Computed values

Within r²SCAN-L, a neutral missing Ti atom (8-fold site) in Ti5P3 in #193 (32-atom supercell) is found to have a near-Fermi-level density of states (DOS, window half-width ≈ 0.4 eV) of 0.851 states/eV per atom.

Within DFT (PBEsol), GaPt2Ti in #59 is found to have a near-Fermi-level density of states (DOS, window half-width ≈ 0.4 eV) of 0.570 states/eV per atom.

Within r2SCAN meta-GGA, Mn at the Ir position in A15 IrNb3 (1/8 substitution) is found to have a near-Fermi-level density of states (DOS, window half-width ≈ 0.4 eV) of 0.650 states/eV per atom.

A neutral Y vacancy in Mg3Y in Pm-3m (32-atom cell) was studied in DFT (PBEsol) (remark: doubtful), where its near-Fermi-level density of states (DOS, window half-width ≈ 0.4 eV) equals 0.811 states/eV per atom.

Within DFT (PBEsol), In at the Au position in BiAu2Sr2 in #127 (1/12 substitution) is found to have a near-Fermi-level density of states (DOS, window half-width ≈ 0.4 eV) of 0.524 states/eV per atom.

Within HSE06 hybrid DFT, Pt substituting for Si in NiSi2 in Fm-3m (1 in 32) (remark: doubtful) is found to have a near-Fermi-level density of states (DOS, window half-width ≈ 0.4 eV) of 0.205 states/eV per atom.

Within DFT (PBEsol), a neutral Zn vacancy (site 1 of 3) in Cu6Zn6In in C2/m (26-atom cell) is found to have a near-Fermi-level density of states (DOS, window half-width ≈ 0.4 eV) of 0.272 states/eV per atom.

A neutral Ti-on-In antisite defect in InTi3N2 in #194 (48-atom supercell) was studied in r²SCAN+SOC, where its near-Fermi-level density of states (DOS, window half-width ≈ 0.4 eV) equals 0.528 states/eV per atom.